PET-MAD-S 1.6 (machine-learned potential) predicts that Au5LaS4 (P-1) has a lowest optical-branch frequency at the BZ center (negative for an imaginary mode) of 31.02 cm⁻¹.
PBEsol predicts that PdAg2Te (Cmcm) has a lowest optical-branch frequency at the BZ center (negative for an imaginary mode) of -44.54 cm⁻¹.
PET-OMAD-S (machine-learned potential) predicts that In2AgP (Cmcm) (remark: doubtful: it relaxed to a cell whose proportions differ from the given one's by over 8%) has a lowest optical-branch frequency at the BZ center (negative for an imaginary mode) of -51.97 cm⁻¹.
MACE-MPA-0 (machine-learned potential) predicts that ordered Nb0.75Ta0.25Ru (P4/mmm) has a lowest optical-branch frequency at the BZ center (negative for an imaginary mode) of 31.70 cm⁻¹.
PET-OMat-S (machine-learned potential) predicts that CdPb4Se5 (I4/mmm) has a lowest optical-branch frequency at the BZ center (negative for an imaginary mode) of -52.27 cm⁻¹.
PET-OMAD-S (machine-learned potential) predicts that BaRu2GeP (I4mm) has a lowest optical-branch frequency at the BZ center (negative for an imaginary mode) of 94.14 cm⁻¹.
HSE12s gives LuPt2Al (Fm-3m) a lowest optical-branch frequency at the BZ center (negative for an imaginary mode) of 56.83 cm⁻¹.
MACE-MPA-0 (machine-learned potential) predicts that Co2FeNi6 (C2/m) has a lowest optical-branch frequency at the BZ center (negative for an imaginary mode) of 127.9 cm⁻¹.
MACE-MPA-0 (machine-learned potential) predicts that ordered In0.2Ga0.8P0.2Sb0.8 (I-4) has a lowest optical-branch frequency at the BZ center (negative for an imaginary mode) of 62.19 cm⁻¹.
rigid-ion Morse (force field) predicts that BaCaSn2O6 (P4/mmm) has a lowest optical-branch frequency at the BZ center (negative for an imaginary mode) of -42.29 cm⁻¹.
MACE-MPA-0 (machine-learned potential) predicts that NbIr2Fe (Cmcm) has a lowest optical-branch frequency at the BZ center (negative for an imaginary mode) of 71.80 cm⁻¹.
MACE-MPA-0 (machine-learned potential) predicts that ScSbRu2O6 (C2/m) has a lowest optical-branch frequency at the BZ center (negative for an imaginary mode) of -283.2 cm⁻¹.